Compound	Symmetry	Case	Functional	D(E) averaged from about 0.4 eV below to about 0.4 eV above EF [states/eV per atom]
Ta3Nb4VC8	Cm	-	RPBE	0.743
AgAl5	C2/m	Cd substituting for Ag, 1 in 6	TPSS	0.371
hexagonal NbSTe	P-6m2, hexagonal	Bi at the S position, 1 in 8	PBE+D3(BJ)	0.794
HfTaC2	R-3m	neutral Ta vacancy, 28-atom cell	DFT (PBEsol)	0.240
cubic V2MoRu	Fm-3m, cubic	neutral antisite Mo on the Ru sublattice, 32-atom cell	DFT (PBEsol)	0.583
rhombohedral ordered Si0.5Sn0.5	R3m, rhombohedral	-	DFT (PBEsol)	0.107
trigonal NbMoSe3Te	P3m1, trigonal	-	DFT (PBEsol)	0.450
cubic Zr4CN3	Pm-3m, cubic	Pb at the Zr position (next to 2 C and 4 N), 25% Pb	MS2	0.305